| compound | symmetry | system | functional | result |
|---|---|---|---|---|
| Bi2Sb2Te3 | R-3m | (10-17) surface | r2SCAN+rVV10 | work function 4.21 eV |
| Cs2PbGe | No. 112 | - | Slack's formula on r2SCAN's elastic constants | lattice thermal conductivity at 300 K by Slack's formula 0.1 W/(m K) |